{"formula": "cubic Zn₂MgY", "sg": "Fm3̄m", "case": "(331) slab", "xc": "r2SCAN", "surface energy [J/m²]": 1.29}
{"formula": "orthorhombic Ag₅RhMg₆", "sg": "Immm", "xc": "r2SCAN", "density [g/cm³]": 6.26, "energy above competing phases [meV/atom]": 10, "cohesive energy [eV/atom]": 2.76, "states at Fermi level [per eV per atom]": 0.31}